DFT results

Task: estimate the r2SCAN meta-GGA result for Ge1 S1 Sn1 Te1 (P63mc, #186).
Answer: crystal density 5.11 g/cm³, signed distance to the hull of all other phases (positive above) 48 meV/atom and cohesive energy per atom 3.31 eV atom⁻¹

Q: What does r²SCAN+rVV10 give for Sr3Sn4Se (I4/mcm)?
A: The compression modulus is 41 GPa.

Q: What does r2SCAN meta-GGA give for H6 La2 Re1 (Fm-3m, #225)?
A: The computed band gap is 0.00 eV.

Task: estimate the r2SCAN meta-GGA result for Al1 Ba2 K1 O4 (P213, #198).
Answer: average volume per atom 17.7 Å3/atom

Q: What does r2SCAN meta-GGA give for As2 Ba2 O7 (C2/c, #15)?
A: The ε_elec from r2SCAN is 3.03.

Q: What does r2SCAN meta-GGA give for Al6 H2 Na8 O27 Si6 (P1, #1)?
A: The average volume per atom is 13.6 Å3/atom.

Q: What does DFT (PBEsol) give for Ac1 F48 In8 Sc7 (R-3, #148)?
A: The average volume per atom is 16.6 Å3/atom.

Q: What does r²SCAN+rVV10 give for NaBiS2 (C2/m)?
A: The shear modulus G is 31 GPa and the Young's modulus E is 77 GPa.